Simulation summary

Task: estimate the r2SCAN+U result for orthorhombic La3Ni2O7 (space group Cmcm).
Answer: density 7.06 g/cc, signed distance to the hull of all other phases (positive above) 5 meV per atom and DOS at EF 0.12 per eV per atom

Task: estimate the DFT-r2SCAN result for BaMg2Si2O7 (space group C2/c).
Answer: computed band gap Eg 5.45 eV

Q: What does r2SCAN+rVV10 give for Cs5SnBi2P (space group P21/c)?
A: The elastic shear modulus is 8 GPa and the Young's modulus is 21 GPa.

Q: What does DFT-r2SCAN give for WTe7O24 (space group R-3)?
A: The net magnetization is 0.00 μB per atom.

Task: estimate the DFT-HSE06 result for Cd2GeSiAs2P2 (space group P1).
Answer: computed smallest direct band-gap energy Eg,dir 1.55 eV

Task: estimate the Boltzmann equation in PET-MAD, on a structure that the potential relaxed and DFT didn't result for Ac2Si2O7 (space group P-1) (temperature: 300).
Answer: off-diagonal share of the lattice thermal conductivity at 300 K in an MLIP-based BTE calculation 25.62 %, 4ph share of the total scattering rate of heat-carrying phonons at 300 K (phonon BTE with an ML potential) 10.9 %, phonon MFP at 50% of cumulative κL at 300 K from the Boltzmann transport equation with an MLIP 8.9 nm, a-axis lattice thermal conductivity at 300 K (BTE, machine-learned potential) 1.30 W m-1 K-1, κL along b at 300 K (BTE, MLIP) 1.27 W m-1 K-1 and lattice thermal conductivity κL in the c direction at 300 K from the phonon BTE with a machine learning interatomic potential 1.00 W m-1 K-1

Q: What does DFT-r2SCAN give for Mg6P3N (space group Ia-3)?
A: The K0 is 69 GPa.

Q: What does DFT-r2SCAN give for La3Sc2Ga3O12 garnet (temperature: 300)?
A: The r2SCAN-BTE phonon thermal conductivity at 300 K, maximised over all directions is 6.80 W m-1 K-1, the average LTC at 300 K excluding isotope scattering, from r2SCAN Boltzmann transport calculations is 6.84 W m-1 K-1, the relative weight of four-phonon processes in the scattering of heat-conducting phonons at 300 K (r2SCAN Boltzmann transport) is 3.0 %, the phonon mean free path at 50% cumulative lattice thermal conductivity at 300 K (BTE, r2SCAN) is 189.8 nm, the lattice thermal conductivity κa at 300 K from r2SCAN BTE calculations is 6.80 W m-1 K-1 and the lattice thermal cond. κ_latt ∥ b (T = 300 K, r2SCAN, Boltzmann eq.) is 6.80 W m-1 K-1.